Task: estimate the r2SCAN meta-GGA result for BaIn4As2 (space group C2/m, monoclinic).
Answer: volume 28.6 Å³/atom